Compound  Case  Theory  Remark  Surface energy γ (mean of both faces, relative to the equally strained crystal) [J m⁻²]  Energy difference ΔE relative to the undeformed monoclinic (P21/c) bulk crystal [meV per cation]  Energy relative to the most stable structure found for this film [meV per cation]  Absolute electrostatic potential energy difference between the vacuum regions on either side of the slab [eV]
unsupported 6-cation-layer Hf0.5Zr0.5O2 (001) slab cleaved from the tetragonal P42/nmc phase  Miller indices referred to a 3.6 × 3.6 × 5.2 Å cell, alternating Hf and Zr planes, under -1.5% biaxial strain, clean surfaces  r2SCAN+rVV10  not checked against measurements; it may have no barrier to the lower form; only metastable  1.68  557.5  11  0.00